DFT results

Task: estimate the PBEsol result for Tm7Ta8VC16 (P-1, no. 2).
Answer: incompressibility 241 GPa

Task: estimate the r2SCAN+rVV10 result for ZnBe4Te5 (I-4, no. 82).
Answer: incompressibility 59 GPa

Task: estimate the r2SCAN result for Sc2CO (R-3m).
Answer: incompressibility 173 GPa

Task: estimate the r2SCAN+rVV10 result for Sc6Cu2Al (Immm, no. 71).
Answer: incompressibility 75 GPa

Q: What does r2SCAN+rVV10 give for Co4Be3Ge (P4/mmm)?
A: The incompressibility is 225 GPa.

Q: What does r2SCAN give for Ca4Ni3C4N (C2/m, no. 12)?
A: The incompressibility is 89 GPa.

Q: What does r2SCAN+rVV10 give for RbTiSe2 (C2/c, no. 15)?
A: The incompressibility is 19 GPa.

Q: What does r2SCAN+rVV10 give for Hf3ZnO (Cmcm, no. 63)?
A: The incompressibility is 165 GPa.

Q: What does r2SCAN give for Sn7MoO16 (P-1)?
A: The incompressibility is 231 GPa.

Task: estimate the r2SCAN+rVV10 result for BaSrZrSnO6 (F-43m, no. 216).
Answer: incompressibility 169 GPa

Task: estimate the r2SCAN+rVV10 result for Ga3Mo(NO2)4(NO3)16 (P1, no. 1).
Answer: incompressibility 15 GPa

Q: What does r2SCAN give for TlNbB2O6 (Pna21, no. 33)?
A: The incompressibility is 38 GPa.

Task: estimate the r2SCAN+U result for CuMg24Ni7O32 (P4/mmm, no. 123).
Answer: incompressibility 175 GPa

Task: estimate the PBEsol result for tetragonal YC2 (I4/mmm).
Answer: incompressibility 124 GPa

Q: What does r2SCAN give for SrLaCuSe3 (Pnma)?
A: The incompressibility is 57 GPa.

Q: What does PBEsol give for Ti6GaSn (P-6m2, no. 187)?
A: The incompressibility is 126 GPa.

Q: What does r2SCAN+rVV10 give for NiOsSb6 (C2/m, no. 12)?
A: The incompressibility is 98 GPa.

Task: estimate the r2SCAN result for NbSe7F48 (R-3, no. 148).
Answer: incompressibility 6 GPa

Task: estimate the r2SCAN+rVV10 result for MgZr(SO4)3 (R-3, no. 148).
Answer: incompressibility 35 GPa

Task: estimate the r2SCAN+rVV10 result for HgCd4Te5 (R3m).
Answer: incompressibility 43 GPa

Task: estimate the r2SCAN+rVV10 result for Th3Sn2N2 (C2/m, no. 12).
Answer: incompressibility 90 GPa

Task: estimate the r2SCAN result for Ruddlesden-Popper Ba2ZrO4 (I4/mmm, no. 139).
Answer: incompressibility 117 GPa

Q: What does r2SCAN give for Ba7MnAl16O32 (P1)?
A: The incompressibility is 87 GPa.

Task: estimate the r2SCAN result for V5Ge2B (I4/mcm, no. 140).
Answer: incompressibility 202 GPa